Calculated properties

Calculations on hydroxylated bixbyite In2O3(111) (3.4 bridging OH nm⁻²) after exchange of 3.4 OH nm⁻² for Br (surface unit cell of 1.78 nm²) with r²SCAN+rVV10 (remark: from a provisional projection) yield a mean ICOHP of the intact In–O back bonds before modification, for surface In bonded to 1 Br of the added atoms of -3.45 eV and an avg. ICOHP (In–O back bonds, intact), after modification, surface In bound to 1 added Br of -3.50 eV. With r²SCAN+rVV10, we obtain for HCl-covered rutile TiO2(110) (7.8 HCl/nm², initially bare) (surface unit cell of 1.15 nm²) (remark: a rebuilt layer, which a real surface needn't reach; from a provisional projection; sensitive to the slab's thickness) a mean ICOHP of the intact Ti–O back bonds before modification, for surface Ti bonded to 1 Cl of the added atoms of -4.24 eV and an avg. ICOHP (Ti–O back bonds, intact), after modification, surface Ti bound to 1 added Cl of -4.21 eV. Calculations on a-HfO2 (initially 6.7 OH/nm²) with 6.7 OH/nm² replaced by F (surface unit cell of 1.20 nm²) with r²SCAN+rVV10 (remark: a rebuilt layer, which a real surface needn't reach; from a provisional projection; one patch of a glass that a learned potential made) yield a mean ICOHP of the intact Hf–O back bonds before modification, for surface Hf bonded to 1 F of the added atoms of -4.37 eV and an avg. ICOHP (Hf–O back bonds, intact), after modification, surface Hf bound to 1 added F of -4.51 eV. With r²SCAN+rVV10, we obtain for initially bare α-Al2O3(0001), after replacing 0.7 O per nm² by 2 F each (1.37 nm² cell) (remark: from a provisional projection) a mean ICOHP of the intact Al–O back bonds before modification, for surface Al bonded to 1 F of the added atoms of -4.73 eV and an avg. ICOHP (Al–O back bonds, intact), after modification, surface Al bound to 1 added F of -5.10 eV.